First-principles data

Crystal & System & Functional & Remark & Result \\
\hline
two-atom system of uncharged W and Re in free space & lowest state found, referenced to the free atoms & scalar-relativistic PBE0 & not checked against measurements & interaction energy at a separation of 0.45 Å 7325.0 eV; interaction energy at a separation of 0.5 Å 5146.7 eV; interaction energy at a separation of 0.6 Å 2597.1 eV; interaction energy at a separation of 0.7 Å 1401.1 eV; interaction energy at a separation of 0.8 Å 790.6 eV; interaction energy at a separation of 0.9 Å 457.4 eV \\
an isolated pair of neutral Ne and W atoms & lowest electronic state found, relative to the separate atoms & scalar-relativistic CCSD(T) & not checked against measurements & interaction energy at a separation of 0.3 Å 4540.1 eV; interaction energy at a separation of 0.35 Å 3010.1 eV; interaction energy at a separation of 0.4 Å 2077.4 eV; interaction energy at a separation of 0.45 Å 1480.5 eV; interaction energy at a separation of 0.5 Å 1076.5 eV; interaction energy at a separation of 0.6 Å 585.1 eV \\
two-atom system of uncharged Fe and Mo in free space & lowest state found, referenced to the free atoms & scalar-relativistic Hartree-Fock & not checked against measurements & interaction energy at a separation of 2 Å 3.362 eV \\
an isolated pair of neutral Mn and Rh atoms & lowest electronic state found, relative to the separate atoms & scalar-relativistic Hartree-Fock & not checked against measurements & interaction energy at a separation of 0.6 Å 1003.0 eV; interaction energy at a separation of 0.7 Å 544.8 eV; interaction energy at a separation of 0.8 Å 309.7 eV; interaction energy at a separation of 0.9 Å 184.3 eV; interaction energy at a separation of 1 Å 113.7 eV; interaction energy at a separation of 1.1 Å 71.52 eV \\
an isolated pair of neutral S and Tc atoms & lowest electronic state found, relative to the separate atoms & scalar-relativistic LDA & not checked against measurements & interaction energy at a separation of 2 Å -5.711 eV \\
an isolated pair of neutral Ba and Pb atoms & lowest electronic state found, relative to the separate atoms & scalar-relativistic MP2 & not checked against measurements & interaction energy at a separation of 0.45 Å 6717.9 eV; interaction energy at a separation of 0.5 Å 4892.1 eV; interaction energy at a separation of 0.6 Å 2719.3 eV; interaction energy at a separation of 0.8 Å 978.5 eV; interaction energy at a separation of 0.9 Å 617.5 eV; interaction energy at a separation of 1 Å 394.4 eV \\
two-atom system of uncharged Ne and Rb in free space & lowest state found, referenced to the free atoms & scalar-relativistic PBE0 & not checked against measurements & interaction energy at a separation of 0.2 Å 7137.8 eV; interaction energy at a separation of 0.25 Å 4508.0 eV; interaction energy at a separation of 0.3 Å 2960.8 eV; interaction energy at a separation of 0.35 Å 2016.9 eV; interaction energy at a separation of 0.4 Å 1423.9 eV; interaction energy at a separation of 0.45 Å 1039.8 eV \\
two-atom system of uncharged Ba and Ta in free space & lowest state found, referenced to the free atoms & scalar-relativistic MP2 & not checked against measurements; lacks spin-orbit coupling, which matters here & interaction energy at a separation of 1.2 Å 134.2 eV; interaction energy at a separation of 1.3 Å 89.45 eV; interaction energy at a separation of 1.4 Å 59.02 eV; interaction energy at a separation of 1.5 Å 38.95 eV; interaction energy at a separation of 1.6 Å 25.24 eV; interaction energy at a separation of 1.8 Å 9.969 eV \\
two-atom system of uncharged V and Hf in free space & lowest state found, referenced to the free atoms & scalar-relativistic CCSD(T) & not checked against measurements; lacks spin-orbit coupling, which matters here & interaction energy at a separation of 1 Å 123.4 eV; interaction energy at a separation of 1.1 Å 74.82 eV; interaction energy at a separation of 1.2 Å 44.75 eV; interaction energy at a separation of 1.3 Å 26.09 eV; interaction energy at a separation of 1.4 Å 14.59 eV \\
an isolated pair of neutral O and Ar atoms & lowest electronic state found, relative to the separate atoms & scalar-relativistic Hartree-Fock & not checked against measurements & interaction energy at a separation of 1.4 Å 5.742 eV; interaction energy at a separation of 1.5 Å 4.869 eV; interaction energy at a separation of 1.6 Å 4.361 eV; interaction energy at a separation of 1.8 Å 3.030 eV; interaction energy at a separation of 2 Å 1.572 eV; interaction energy at a separation of 2.2 Å 0.787 eV \\
two-atom system of uncharged Cr and Os in free space & lowest state found, referenced to the free atoms & scalar-relativistic r²SCAN & not checked against measurements & interaction energy at a separation of 0.3 Å 10084.1 eV; interaction energy at a separation of 0.35 Å 6712.2 eV; interaction energy at a separation of 0.4 Å 4561.3 eV; interaction energy at a separation of 0.45 Å 3183.6 eV; interaction energy at a separation of 0.5 Å 2284.4 eV; interaction energy at a separation of 0.6 Å 1242.6 eV \\
two-atom system of uncharged Fe and Ni in free space & lowest state found, referenced to the free atoms & scalar-relativistic Hartree-Fock & not checked against measurements & interaction energy at a separation of 0.25 Å 7818.8 eV; interaction energy at a separation of 0.3 Å 5052.0 eV; interaction energy at a separation of 0.35 Å 3444.1 eV; interaction energy at a separation of 0.4 Å 2429.8 eV; interaction energy at a separation of 0.45 Å 1663.4 eV; interaction energy at a separation of 0.5 Å 1157.8 eV \\
two-atom system of uncharged W and Pb in free space & lowest state found, referenced to the free atoms & scalar-relativistic r²SCAN & not checked against measurements; lacks spin-orbit coupling, which matters here & interaction energy at a separation of 1.2 Å 147.4 eV; interaction energy at a separation of 1.3 Å 97.51 eV; interaction energy at a separation of 1.4 Å 64.86 eV; interaction energy at a separation of 1.5 Å 42.84 eV; interaction energy at a separation of 1.6 Å 27.98 eV; interaction energy at a separation of 1.8 Å 11.08 eV \\
two-atom system of uncharged Co and Sr in free space & lowest state found, referenced to the free atoms & scalar-relativistic ωB97M-V & not checked against measurements & interaction energy at a separation of 2 Å 1.275 eV; interaction energy at a separation of 2.2 Å 0.810 eV \\
two-atom system of uncharged B and Co in free space & lowest state found, referenced to the free atoms & scalar-relativistic MP2 & not checked against measurements & interaction energy at a separation of 0.35 Å 769.1 eV; interaction energy at a separation of 0.4 Å 548.6 eV; interaction energy at a separation of 0.45 Å 400.9 eV; interaction energy at a separation of 0.5 Å 294.7 eV; interaction energy at a separation of 0.6 Å 158.4 eV; interaction energy at a separation of 0.7 Å 84.94 eV \\
two-atom system of uncharged Lu and Au in free space & lowest state found, referenced to the free atoms & scalar-relativistic ωB97M-V & not checked against measurements & interaction energy at a separation of 1 Å 291.2 eV; interaction energy at a separation of 1.1 Å 179.8 eV; interaction energy at a separation of 1.2 Å 112.9 eV; interaction energy at a separation of 1.3 Å 71.66 eV; interaction energy at a separation of 1.4 Å 45.58 eV; interaction energy at a separation of 1.5 Å 28.83 eV \\
two-atom system of uncharged Be and Ca in free space & lowest state found, referenced to the free atoms & scalar-relativistic LDA & not checked against measurements & interaction energy at a separation of 1.3 Å 8.562 eV; interaction energy at a separation of 1.4 Å 6.412 eV; interaction energy at a separation of 1.5 Å 4.934 eV; interaction energy at a separation of 1.6 Å 3.827 eV; interaction energy at a separation of 1.8 Å 2.267 eV; interaction energy at a separation of 2 Å 1.354 eV \\
two-atom system of uncharged Te and W in free space & lowest state found, referenced to the free atoms & scalar-relativistic r²SCAN & not checked against measurements & interaction energy at a separation of 0.9 Å 469.6 eV; interaction energy at a separation of 1 Å 299.8 eV \\
two-atom system of uncharged Fe and Ag in free space & lowest state found, referenced to the free atoms & scalar-relativistic PBE0 & not checked against measurements & interaction energy at a separation of 2.2 Å -0.560 eV \\
two-atom system of uncharged Ni and Br in free space & lowest state found, referenced to the free atoms & scalar-relativistic r²SCAN & not checked against measurements & interaction energy at a separation of 2 Å -3.235 eV \\
two-atom system of uncharged Rb and Bi in free space & lowest state found, referenced to the free atoms & scalar-relativistic r²SCAN & not checked against measurements; lacks spin-orbit coupling, which matters here & interaction energy at a separation of 1.1 Å 191.9 eV; interaction energy at a separation of 1.2 Å 130.4 eV; interaction energy at a separation of 1.3 Å 90.01 eV; interaction energy at a separation of 1.4 Å 62.71 eV; interaction energy at a separation of 1.5 Å 43.91 eV; interaction energy at a separation of 1.6 Å 30.82 eV \\
two-atom system of uncharged Mn and Fe in free space & lowest state found, referenced to the free atoms & scalar-relativistic ωB97M-V & not checked against measurements & interaction energy at a separation of 1.8 Å 2.442 eV; interaction energy at a separation of 2 Å 1.105 eV; interaction energy at a separation of 2.2 Å 0.352 eV \\
an isolated pair of neutral Fe and Pt atoms & lowest electronic state found, relative to the separate atoms & scalar-relativistic CCSD(T) & not checked against measurements; lacks spin-orbit coupling, which matters here & interaction energy at a separation of 1 Å 146.6 eV; interaction energy at a separation of 1.1 Å 89.27 eV; interaction energy at a separation of 1.2 Å 54.77 eV; interaction energy at a separation of 1.3 Å 33.72 eV; interaction energy at a separation of 1.4 Å 20.52 eV; interaction energy at a separation of 1.5 Å 11.74 eV \\
two-atom system of uncharged Nb and La in free space & lowest state found, referenced to the free atoms & scalar-relativistic PBE0 & not checked against measurements & interaction energy at a separation of 0.35 Å 8700.1 eV; interaction energy at a separation of 0.4 Å 5982.2 eV; interaction energy at a separation of 0.45 Å 4301.1 eV; interaction energy at a separation of 0.5 Å 3183.9 eV; interaction energy at a separation of 0.6 Å 1811.4 eV; interaction energy at a separation of 0.7 Å 1045.1 eV \\
two-atom system of uncharged C and Ta in free space & lowest state found, referenced to the free atoms & scalar-relativistic LDA & not checked against measurements & interaction energy at a separation of 0.5 Å 661.1 eV; interaction energy at a separation of 0.6 Å 365.8 eV; interaction energy at a separation of 0.7 Å 207.2 eV \\
two-atom system of uncharged P and Mo in free space & lowest state found, referenced to the free atoms & scalar-relativistic Hartree-Fock & not checked against measurements & interaction energy at a separation of 0.5 Å 1193.4 eV; interaction energy at a separation of 0.6 Å 683.3 eV; interaction energy at a separation of 0.7 Å 424.2 eV; interaction energy at a separation of 0.8 Å 273.0 eV; interaction energy at a separation of 0.9 Å 176.6 eV; interaction energy at a separation of 1 Å 114.1 eV \\
an isolated pair of neutral Rh and Hf atoms & lowest electronic state found, relative to the separate atoms & scalar-relativistic ωB97M-V & not checked against measurements; lacks spin-orbit coupling, which matters here & interaction energy at a separation of 1.8 Å -2.174 eV; interaction energy at a separation of 2 Å -4.002 eV \\
two-atom system of uncharged Li and Te in free space & lowest state found, referenced to the free atoms & scalar-relativistic CCSD(T) & not checked against measurements & interaction energy at a separation of 1.4 Å 7.531 eV; interaction energy at a separation of 1.5 Å 4.711 eV; interaction energy at a separation of 1.6 Å 2.648 eV; interaction energy at a separation of 1.8 Å 0.090 eV; interaction energy at a separation of 2 Å -1.492 eV \\
two-atom system of uncharged Pd and Xe in free space & lowest state found, referenced to the free atoms & scalar-relativistic PBE0 & not checked against measurements & interaction energy at a separation of 0.35 Å 9176.1 eV; interaction energy at a separation of 0.4 Å 6368.0 eV; interaction energy at a separation of 0.45 Å 4616.0 eV; interaction energy at a separation of 0.5 Å 3429.3 eV; interaction energy at a separation of 0.6 Å 1945.6 eV; interaction energy at a separation of 0.7 Å 1129.2 eV \\
two-atom system of uncharged Y and W in free space & lowest state found, referenced to the free atoms & scalar-relativistic ωB97M-V & not checked against measurements & interaction energy at a separation of 0.35 Å 9739.3 eV; interaction energy at a separation of 0.4 Å 6687.3 eV; interaction energy at a separation of 0.45 Å 4704.5 eV; interaction energy at a separation of 0.5 Å 3332.3 eV; interaction energy at a separation of 0.6 Å 1747.2 eV; interaction energy at a separation of 0.7 Å 994.1 eV \\
two-atom system of uncharged Zn and Ta in free space & lowest state found, referenced to the free atoms & scalar-relativistic CCSD(T) & not checked against measurements; lacks spin-orbit coupling, which matters here & interaction energy at a separation of 1.6 Å 12.50 eV; interaction energy at a separation of 1.8 Å 5.843 eV; interaction energy at a separation of 2 Å 2.540 eV; interaction energy at a separation of 2.2 Å 0.913 eV; interaction energy at a separation of 2.4 Å 0.194 eV; interaction energy at a separation of 2.6 Å -0.113 eV \\
two-atom system of uncharged Y and Ir in free space & lowest state found, referenced to the free atoms & scalar-relativistic Hartree-Fock & not checked against measurements; lacks spin-orbit coupling, which matters here & interaction energy at a separation of 1.1 Å 142.9 eV; interaction energy at a separation of 1.2 Å 87.90 eV; interaction energy at a separation of 1.3 Å 53.71 eV; interaction energy at a separation of 1.4 Å 32.24 eV; interaction energy at a separation of 1.5 Å 18.81 eV; interaction energy at a separation of 1.6 Å 10.55 eV \\